First-principles data

| compound | space group | system | functional | remark | result | measured |
|---|---|---|---|---|---|---|
| Ti2NbRu6Al3 | P-3m1 | neutral Al-on-Ru antisite (next to 4 Al, 1 Nb and 3 Ti), 36-atom cell, from the pure elements | PBEsol | - | formation enthalpy 0.2 eV | - |
| Ag2CdSiS4 | Pmn21 | Ga substituting for Cd, 1 in 4 | r2SCAN+rVV10 | - | energy of substitution 1.3 eV | - |
| NiPS(010) slab | #29 | 11.0 Å film | LDA | - | electron work function 5.1 eV | - |
| intermetallic AuZn5 | #189 | - | rMS-RPBEl | - | density of electronic states g(E) within roughly 0.4 eV on either side of the Fermi level 0.173 states/eV per atom | - |
| intermetallic ScPd14Zn | #123 | - | r2SCAN+SOC | doubtful: it includes the strain energy of another functional's geometry | E_form -0.3 eV per atom | - |
| Mn | #194 | - | WC | - | theoretical energy band gap 0.0 eV | Mn (phase not stated): band gap = 0 eV (a metal, no gap) |
| calcium tin telluride (CaSn2Te3) | #71 | (100) facet, 11.2 Å film | MS1 | doubtful: it includes the strain energy of another functional's geometry | surface energy γ 0.4 J/m2 | - |
| Sr2CuFeO3S(100) slab | #129 | 3.8 Å film | HSE06 | doubtful: it includes the strain energy of another functional's geometry | surface energy γ 0.8 J/m2 | - |